MoOCl3* → MoOCl2* + Cl* on Mo(110) precovered with 10.7 H/nm² (A = 1.12 nm²) was studied in rev-vdW-DF2 (remark: this method missed its lab check on clean surfaces' barriers; the barrier may be too low, as DFT didn't follow the whole path), where its Ea,app (from the gas-phase reactant) equals -4.08 eV and its transition-state energy relative to that on the clean surface, both referenced to the gas phase equals 1.08 eV.

Within rev-vdW-DF2, the elementary step CH3OH* → CH2OH* + H* on Ru(0001) precovered with 1.3 cyclopentadienyl groups per nm² (A = 1.59 nm²) (remark: this method missed its lab check on clean surfaces' barriers; any barrier to entering the layer is left out) is found to have an Ea,app (from the gas-phase reactant) of 0.01 eV.